formula, space group, system, method, remark, substitutional energy [eV]
monoclinic PdAu, "C2/m, no. 12", "Zn_{Au} center, sublattice concentration 1/18", vdW-DF-C09, doubtful: it includes the strain energy of another functional's geometry, -1.17
orthorhombic Ca2AgZn3Sn4, "C222, no. 21", "Ga_{Sn} center (site 2 of 3), sublattice concentration 1/12", LDA, -, -0.29
monoclinic Ag2HgGeSTe3, "Cm, no. 8", "Se_{S} center, sublattice concentration 1/4", r²SCAN, -, 0.08
2H-copper aluminum oxide, "P63/mmc, no. 194", "P_{Cu} center, sublattice concentration 1/8", PBEsol, -, 0.81